At the DFT (PBEsol) level, a (110) film of BeGeN2 (~7 Å thick, indexed on the ordered crystal's axes) shows an ionization energy of 5.92 eV.
At the rVV10 level, a sheet of ZrSSe in Pmn2_1 (3 monolayers) (remark: doubtful) shows an ionization energy of 5.94 eV.
According to rev-vdW-DF2, a sheet of ordered In0.5Ga0.5Se in P3m1 (layer count 1) (remark: doubtful) has an ionization energy of 6.03 eV.
According to DFT (PBEsol), the (11-20) surface of MgHgTe2 in P3m1 (6.9 Å film) has an ionization energy of 5.44 eV.
At the r2SCAN meta-GGA level, a (110) film of potassium copper oxide (K2CuO2) (thickness ≈ 11 Å, indices referred to the ordered cell, Co substituted for the outermost Cu) shows an ionization energy of 4.03 eV.
According to r2SCAN meta-GGA, a Ge3SiC(010) slab in Cm (film thickness 3.7 Å) has an ionization energy of 5.05 eV.
According to vdW-DF3-opt1, a CdZn3Se2Te2(11-20) slab in R3m (film thickness 10.5 Å) has an ionization energy of 5.53 eV.
At the r2SCAN meta-GGA level, an InPS2Se2(100) slab in C2 (film thickness 11.8 Å) shows an ionization energy of 6.19 eV.
According to vdW-DF-C09, the (110) surface of CdGeN2 in I-42d (8.6 Å film) has an ionization energy of 5.43 eV.
According to rVV10, a sheet of thallium copper sulfide (TlCuS) in P4/nmm (layer count 1) has an ionization energy of 3.41 eV.
At the HSE06 hybrid DFT level, an americium trichloride(0001) slab in P6_3/m (film thickness 8.2 Å) shows an ionization energy of 7.58 eV.
At the r²SCAN+SOC level, a Cd3Se2Te(100) slab in Imm2 (film thickness 13.2 Å) shows an ionization energy of 5.68 eV.
According to r2SCAN meta-GGA, an alpha-cristobalite silicon(IV) oxide(001) slab in P4_12_12 (film thickness 7.0 Å) has an ionization energy of 8.35 eV. Measurements on SiO2 (amorphous) find an ionisation energy of 9.4 eV.
At the DFT-LDA level, a (101) slab of rubidium hexachlorotellurate(IV) in I4/m (film thickness 11.8 Å) shows an ionization energy of 6.46 eV.
At the DFT (PBEsol) level, the (11-20) surface of KNaTeBr6 in P312 (7.3 Å film) shows an ionization energy of 6.49 eV.
At the vdW-DF3-opt2 level, a (100) slab of rubidium calcium antimonide (RbCaSb) in P4/nmm (film thickness 13.3 Å) shows an ionization energy of 3.70 eV.